Simulation summary

HSE06 on r²SCAN+rVV10 geometries run on tetragonal P42/nmc Hf0.5Zr0.5O2 with Y substituting 3.12% of the cation sites and F substituting 1.56% of the anion sites, 0 GPa, Zr16Hf15YO63F quasirandom supercell, single configuration (remark: the same calculation in r2SCAN+rVV10 missed its lab check) finished: relative energy with respect to the ferroelectric Pca2_1 phase = 53.4 meV per formula unit
RPBE run on adsorbed Au monomer on compressively strained Al(111) (3%, biaxial) (remark: not checked against measurements) finished: minimum activation energy for surface diffusion by hopping = 0.114 eV, activation barrier for atomic exchange between the adatom and the surface layer = 0.560 eV
PBEsol on rescaled r²SCAN geometries run on TaN in P-62m, bound Br–vacancy pair, with the vacancy on the N site, (remark: not checked against measurements; the small cell strains the interstitial, raising its energy) finished: base-10 logarithm of the number of vacancies per host atom needed to bind half of the bromine atoms at 100 °C = -46.7, base-10 logarithm of the number of vacancies per host atom needed to bind half of the bromine atoms at 400 °C = -25.9, base-10 logarithm of the number of vacancies per host atom needed to bind half of the bromine atoms at 800 °C = -16.2
HSE06 on r²SCAN geometries run on amorphous indium gallium zinc oxide with an atomic ratio of In:Ga:Zn = 3:2:1, In atom (bonded to 6 O at 2.09 to 2.40 Å), non-defective cell, melt-quench realization 5 (remark: such values missed their lab check, which had only other elements; a learned potential made the glass) finished: QCC C_Q for In-115 = -164 MHz
RPBE run on Zn diffusion along the [1-210] symmetric tilt boundary with a (10-13) boundary plane in hcp Ru (remark: the same calculation in r2SCAN missed its lab check) finished: ΔE_sub of Zn relative to the most stable Zn state there = 0.00 eV, ΔE(Zn_Ru–V_Ru) vs. the lowest-energy Zn configuration there = 1.64 eV
a mean-field microkinetic model on optB88-vdW//rev-vdW-DF2 (worse than guessing on published processes) run on CoCl2(TMEDA)/SiH4 thermal ALD process for CoSi2 on CoSi2(110) with mixed Co/Si termination, doses: 10 Pa for 2 s then 100 Pa for 10 s, with 5 s purges, tmeda: tetramethylethylenediamine (remark: this model missed its lab check; growth from the precursor alone may be false; the model has no sink for the precursor's carbon, so any that stays limits growth; some by-products' volatility is assumed; saturation is unsure, as dense layers rebuild the surface; a dose's limit may be the assumed depth at some temperatures) finished: lower bound of the atomic layer deposition temperature window, scanned over 50–400 °C = 325 °C
RPBE on r²SCAN geometries run on P on Ta's site in amorphous Ta40W35Si25, mean over sites (remark: not checked against measurements; a learned potential made the glass; some hops differ from the host atom's; only 1 site gave a value; sites were chosen for an easy hop of the host's atom) finished: solute–vacancy binding energy for an adjacent Ta vacancy (positive = attraction) = 0.28 eV, activation energy offset from tantalum self-diffusion by vacancy hopping (migration energy difference minus vacancy binding energy) = -0.42 eV
r²SCAN+rVV10 run on free-standing (112) slab of tetragonal (P42/nmc) ZrO2 with 8 cation layers, Miller indices referred to a 3.6 × 3.6 × 5.2 Å cell, clean surface (remark: this method missed its lab check; it may have no barrier to the lower form; only metastable) finished: cation layer 1–2 spacing change vs. bulk (layer 1 at surface, avg. of both sides) = -16.1 %, cation layer 2–3 spacing change vs. bulk (layer 1 at surface, avg. of both sides) = 9.8 %, cation layer 3–4 spacing change vs. bulk (layer 1 at surface, avg. of both sides) = -1.1 %, cation layer 4–5 spacing change vs. bulk (layer 1 at surface, avg. of both sides) = 0.2 %
r²SCAN with HSE06 band edges run on ordered Hf0.5Zr0.5O2 in Cmmm, Si(O) defect, 4g site, 1 × Hf + 2 × Zr at avg. 2.10 Å (remark: a charge may not be stable; the host's gap may be too narrow) finished: (-3/-4) level relative to the valence band maximum = 4.73 eV, (-3/-4) level's depth below the conduction band minimum = 0.57 eV
HSE06 run on beta-Ga2O3, Sb(Ga) defect, charge +1, spin 1/2, on the Ga site with 6 O at a mean 2.00 Å, about Cs symmetry, nucleus: Sb with 6 O at 2.05 to 2.17 Å, part of the defect and with the most spin (remark: this charge is never the stable one) finished: f-electron spin density integrated over the atomic PAW sphere = 0.001 electrons
r²SCAN+rVV10 run on polar orthorhombic (Pca21) ZrO2 with Y on 6.25% of the cation sites and W on 3.12% of the cation sites, stress-free, one quasi-random Zr29Y2WO64 cell (remark: not checked against measurements) finished: lattice constant a = 5.280 angstrom, unit-cell parameter b = 5.073 angstrom, c-axis length = 5.095 angstrom
optB86b-vdW on r²SCAN geometries run on Mo2C in Pbcn, Sn migration by the interstitial mechanism, axes a < c < b (remark: not checked against measurements) finished: migration energy along [001] = 0.71 eV, activation energy for migration in three dimensions = 2.02 eV, solution energy at the highest saddle point, relative to bulk Sn = 8.08 eV
r²SCAN+rVV10 run on wurtzite-type AlN with zinc substituted on 16.7% and silicon on 16.7% of the cation sites, biaxially strained (0%) (0001) film, single Al32Zn8Si8N48 SQS, coherent polarization reversal through the layered hexagonal phase (remark: this method missed its lab check; real films switch at far lower fields) finished: homogeneous-switching coercive field from the path's steepest slope, forward = 41.9 MV/cm, intrinsic E_c from the steepest slope of the path (backward) = 42.5 MV/cm
r2SCAN run on GaP in F-43m, Li interstitial at the Ga-core 30° Shockley partial dislocation, Burgers vector 1/6⟨112⟩, line along ⟨110⟩, glide plane (111), core structure: glide set, with its core atoms paired along the line, one defect per 15.4 Å of line finished: nearest-neighbor distance of Li at the dislocation core, charge state +1 = 2.70 angstrom, Löwdin charge on Li at the dislocation core in charge state +1 = 0.78 e, lowest-energy site to core center distance (q = +1) = 1.0 angstrom, percentage excess in Voronoi volume, in the pristine core, at its preferred site in charge state +1 = 3.1 %
r2SCAN run on hexagonal La2O3, nearest-neighbor N(O)–Y(La) pair, charge state -1, at the O site with 6 La neighbors at 2.73 Å (remark: such values missed their lab check) finished: O 1s core-electron binding energy shift ΔCEBE referenced to defect-free bulk (initial-state model, mean of 2 atoms at a distance of 2.4 Å from the defect centre) = -0.17 eV, O 1s core-electron binding energy shift ΔCEBE referenced to defect-free bulk (initial-state model, mean of 2 atoms at a distance of 3.1 Å from the defect centre) = -0.14 eV, O 1s core-electron binding energy shift ΔCEBE referenced to defect-free bulk (initial-state model, mean of 2 atoms at a distance of 3.3 Å from the defect centre) = -0.18 eV, initial-state chemical shift of the oxygen 1s binding energy for one atom 3.5 Å from the centre of the defect, referenced to the perfect lattice = -0.17 eV, initial-state chemical shift of the oxygen 1s binding energy for one atom 3.7 Å from the centre of the defect, referenced to the perfect lattice = -0.14 eV, initial-state chemical shift of the oxygen 1s binding energy for one atom 4.3 Å from the centre of the defect, referenced to the perfect lattice = -0.16 eV
r2SCAN run on ferroelectric orthorhombic HfO2, C(O) defect, at the O site with 4 Hf neighbors (average distance 2.18 Å), spin moment 1 μB in the +3 charge state and 0 μB in the +2 charge state (remark: it has rearranged away from the named sites; such barriers missed their lab check, and real ones can be far lower) finished: ΔE_b for electron capture, q = +3 (classical, from potential energy curves along the configuration coordinate) = 0.83 eV, ΔE_b for e⁻ capture (Marcus), initial charge state +3 = 0.61 eV, classical hole capture barrier at charge +2 from the configuration coordinate diagram = 0.22 eV, Marcus barrier for hole capture in charge state +2 = 0.23 eV
r2SCAN run on W in Im-3m, Al_W + O_i defect complex, cell with 108 lattice sites, defect–defect distance 4.78 Å, 1 bridging host atom, O 4-fold coordinated to W finished: shortest oxygen-tungsten distance = 1.94 angstrom
r2SCAN run on InP, nearest-neighbor Mg(In)–Si(In) pair, charge 0, Cs symmetry, local vibrational mode: the highest of 12 found about its light atoms, mainly a stretch of P-Si (remark: further local modes may be missing) finished: ν_harm = 427 cm^-1, harmonic frequency calculated in the 64-atom host supercell with one k-point = 427 cm^-1, harmonic LVM frequency ω with ³⁰Si instead of ²⁸Si as the defect Si atom = 419 cm^-1
rev-vdW-DF2 run on bare Nb(110), ordered monolayer of the phosphonic acid C4H11O3P (R-PO(OH)2 → RPO3H* + ½ H2, R = butyl), 3.72 molecules per nm², 2 per cell finished: number of gauche dihedrals in the tail chains = 0 per cell, avg. no. of bonds to substrate = 3 per molecule, average O(molecule)–Nb(surface) bond distance = 2.26 angstrom
HSE06 run on bixbyite In2O3, nearest-neighbor Ga(In)–N(O) pair, charge +2, spin 1/2, on the In site with 6 O at a mean 2.19 Å, about C1 symmetry, nucleus: O with 1 N at 1.36 Å and 2 In at 2.26 to 2.34 Å, 1.36 Å from the atom with the most spin finished: PAW-sphere p spin population of the atom = 0.168 electrons
rev-vdW-DF2 run on atomic Cl coadsorbed with a pre-existing O adlayer (7.8 atoms nm⁻²) on Si-terminated NiSi2(111), 1.15 nm² of surface per periodic cell (remark: the surface itself rearranges; the layer rearranges into a lower form than its reference; an adsorbed state may be short-lived; the layer has a lower arrangement that the search missed; the search may have missed a lower arrangement of the layer; may include a further rebuilding of the surface) finished: net charge of the adsorbed species by Bader analysis = -0.68 e, Δφ on adsorption = 0.03 eV, wavenumber of the stiffest harmonic adsorbate mode = 332 cm^-1
r²SCAN+rVV10 run on amorphous SiBCN with 8% H (modelled as Si28B24N54C8H10), reaction B-C + HBr → B-Br + H-C of one molecule with one B-C bond, at one 1.57 Å bond picked as typical, with the attacked B bonded to 2 N and 1 C, and the leaving C to 2 B and 2 Si at angles of 108°, 113° and 114° to the bond, at the transition state (remark: the glass is a bond-switching model; other bonds change too) finished: Bader effective charge of the B being attacked = 2.07 e, atoms-in-molecules (AIM) net charge of the leaving carbon = -2.43 e, QTAIM charge of the molecule's Br atom = -0.27 e, Bader charge on the transferred H atom = 0.03 e
r²SCAN on HSE06 geometries run on 4H-SiC in P63mc, B on C's site next to Sc on Si's site, 4H polytype, charge -1, spin 1/2, on the hexagonal site of C and the quasi-cubic site of Si, about Cs symmetry, nucleus: Si with 4 C at 1.88 to 1.89 Å, 3.28 Å from the atom with the most spin (remark: the isotropic part lacks core polarization) finished: ²⁹Si Fermi contact term = -14.4 MHz, axial component b of the ²⁹Si hyperfine tensor (A∥ = a + 2b) = -0.80 MHz
r2SCAN run on an O vacancy with added N near the interface of amorphous Al2O3 on bixbyite In2O3(001), 1.2 Å into the amorphous Al2O3 from interface 1 (remark: one site in one model; the passivant doesn't stay bonded at the defect; includes a wider rearrangement of the stack; the same calculation in HSE06 missed its lab check) finished: +5/+4 transition level above the VBM of bixbyite In2O3 = 0.44 eV
HSE06 on r²SCAN geometries run on amorphous Ga-Zn oxide (Ga:Zn = 1:5), Zn atom (bonded to 4 O; 3.16 Å from the defect) at an O vacancy with one H 2.4 Å away (charge -1; as H on metal; the missing O was bonded to 4 Zn; the metals nearest to the vacant site are Zn at 1.6 Å, Zn at 1.6 Å, Zn at 1.8 Å, Zn at 2.3 Å and Zn at 3.2 Å) (remark: such values missed their lab check; a learned potential made the glass; the structure isn't a minimum in HSE06; it may ionize in a larger cell; metals trap two of the electrons, and in HSE06 such forms are almost never as stable as charge +1) finished: C_Q(⁶⁷Zn) = 17.6 MHz
ωB97M-V//r²SCAN+rVV10 run on SiMe3Cl adsorbed on bare Si(111), with adatoms and rest atoms (2×2), coverage 0.65 per nm², reacted: split into SiC3H9 (on Si) and Cl (on Si), 1 Si-Cl bond opened (remark: the same calculation in r2SCAN+rVV10 missed its lab check; other products may be lower) finished: reactive adsorption energy relative to the gas-phase molecule (negative = exothermic) = -2.27 eV
r2SCAN run on V2AlC in P63/mmc, bound O–vacancy pair, with the vacancy on the C site,, vacancy creation plus O insertion beside 6 V, H2O dissociating to supply O and give off H2, removed C at the pure element's chemical potential (remark: not checked against measurements) finished: solution energy E_sol excluding zero-point energy = 0.53 eV, heat of solution with zero-point correction = 0.32 eV
rev-vdW-DF2 run on solid Re(Et)O3, molecular crystal in the P21/c structure, primitive cell of 4 formula units finished: volumetric mass density = 3.561 g/cm³, lattice constant along the unique axis = 5.127 angstrom, lowest optical phonon frequency at Γ = 20 cm^-1
B3LYP-D4/C-PCM run on intermediate in the aqueous oxidation of the Si-Si bond of SiF-Si at a corner of a ten-atom cage cut from silicon and capped with H, as on a (111) face (a cluster model of silicon) by ClO⁻, 3 further explicit waters, etchant at 1 mol/L, multistep oxidation; at this point: adduct finished: Si(central)–Si(leaving) bond length = 2.385 angstrom, interatomic distance between Si and O in the new bond = 1.859 angstrom, angle between the newly formed bond and the leaving-group bond = 82 °
HSE06 run on C_Si with additional H in the near-interface region of SiO2/4H-SiC(11-20), 4H-SiC side, 6.8 Å from interface no. 1 (remark: one site in one model; not checked against measurements) finished: ΔE_pass (molecular H2 reference, E_F at 4H-SiC midgap, negative if exothermic) = 0.64 eV
ωB97X-D3(BJ) run on the gas-phase abstraction Pt(CH3)3Cp + NH2 → Pt(CH2)(CH3)2Cp + NH3 finished: Δ‡S at 298 K and 1 bar (doublet PES, referenced to separated reactants) = -145.6 J/(mol K), ZPVE term in the enthalpy barrier for the doublet channel with respect to infinitely separated reactants = -1.5 kJ mol⁻¹
ωB97X-D3(BJ) run on protonolysis reaction Sn(CH3)4(g) + N2H4(g) → Sn(NH2NH)(CH3)3(g) + CH4(g) finished: r(Sn–C) of the reacting bond in the first reactant = 2.14 angstrom, Mayer bond order of the reacting Sn-C bond in the first reactant = 1.02, q_Hirshfeld(Sn) in the first reactant = 0.52 e, separation between the H and N atoms of the second reactant's reacting bond = 1.02 angstrom, H–N Mayer bond order in the second reactant (reacting bond) = 0.99